{"compound": "Nb4B2SnS", "space_group": "Amm2", "method": "N12", "remark": "doubtful: the average over energy may be far from the value at the Fermi level itself, and can even change the other way", "density of states N(E) averaged over approximately E_F ± 0.4 eV [states/eV per atom]": 0.425}
{"compound": "VTa2TiSi8", "space_group": "C2", "system": "neutral Si vacancy defect (Va_Si) (next to 2 Si, 2 Ti and 2 V), calculated in a cell of 36 atoms", "method": "HSE", "density of states N(E) averaged over approximately E_F ± 0.4 eV [states/eV per atom]": 0.296}
{"compound": "LaCu2Zn2", "space_group": "I4/mmm", "system": "Pt substituting for Cu, 1 in 10", "method": "MS1", "density of states N(E) averaged over approximately E_F ± 0.4 eV [states/eV per atom]": 0.593}
{"compound": "CrMo3W4C8", "space_group": "Amm2", "system": "neutral Mo vacancy defect (Vac_Mo) (site 3 of 3), calculated in a cell of 32 atoms", "method": "MN15-L", "density of states N(E) averaged over approximately E_F ± 0.4 eV [states/eV per atom]": 0.284}
{"compound": "Pt11CoSc6La12", "space_group": "Amm2", "method": "r²SCAN", "density of states N(E) averaged over approximately E_F ± 0.4 eV [states/eV per atom]": 0.957}
{"compound": "Zr2BiO2", "space_group": "I4/mmm", "method": "AM05", "density of states N(E) averaged over approximately E_F ± 0.4 eV [states/eV per atom]": 0.339}
{"compound": "SnIn3Ag10Sb2", "space_group": "Pm", "system": "neutral Sb vacancy defect (Vac_Sb) (next to 5 Ag, 2 In and 2 Sn), calculated in a cell of 32 atoms", "method": "SOGGA", "density of states N(E) averaged over approximately E_F ± 0.4 eV [states/eV per atom]": 0.345}
{"compound": "Ta3TiC4", "space_group": "I4/mmm", "method": "GGA-PBEsol", "density of states N(E) averaged over approximately E_F ± 0.4 eV [states/eV per atom]": 0.314}